First-principles data

According to DFT (PBEsol), the (001) tetragonal MoGeSb surface [P4/nmm, no. 129] has an E_surf of 0.66 J/m^2.